Calculated properties

* Cmcm LaRh(010)/I4/mmm Ca2ZnN2(001) interface: r2SCAN+rVV10 with HSE06 band edges (remark: this method failed a lab check: a barrier's change between two metals on one substrate) Schottky barrier height for electrons 0.28 eV, Schottky barrier height for holes 1.32 eV
* PbZrO3/LaAl0.5Y0.5O3 on LaAl0.5Y0.5O3(001): a dielectric-dependent hybrid + SOC valence-band edge of PbZrO3 above that of LaAl0.5Y0.5O3 0.891 eV, computed E_g(PbZrO3) 3.314 eV, computed E_g(LaAl0.5Y0.5O3) 6.715 eV
* Fm-3m PbSe(110)/Cmcm Ta3N5(001): r2SCAN+rVV10 work of separation per unit area 1.01 J m-2, shortest interfacial contact distance 2.39 Å, dipole potential step across the interface 0.10 eV
* P3221 SiO2(10-10)/Fm-3m Al(111): r2SCAN+rVV10 (remark: an idealized interface; this method failed its lab check) relaxed-ion inverse interface capacitance -2.4 m²/F, interface contribution to EOT (relaxed ions) -0.8 Å
* I-42d CuInSe2(110)/I-42d AgInS2(110) heterointerface, coincidence cell 2: HSE (remark: not checked against measurements) valence-band edge of CuInSe2 above that of AgInS2 0.72 eV, conduction-band edge of CuInSe2 above that of AgInS2 0.00 eV
* Fm-3m TbTe(100)/P3121 Te(10-10) interface: r2SCAN+rVV10 with HSE06 band edges (remark: this method failed a lab check: a barrier's change between two metals on one substrate; 4f levels left out) Schottky barrier height for electrons 0.32 eV, Schottky barrier height for holes 0.09 eV
* P63/mmc Nd(0001)/P-4m2 InGaP2(100) [zincblende (110)]: r2SCAN+rVV10 shortest interfacial contact distance 2.80 Å, dipole potential step across the interface -1.37 eV
* a-Ca0.8La0.2O1.1/Si stack: r2SCAN with hybrid band edges (remark: a learned potential made the glass; this method failed its lab check) electron tunneling barrier 1.241 eV, hole tunneling barrier 2.318 eV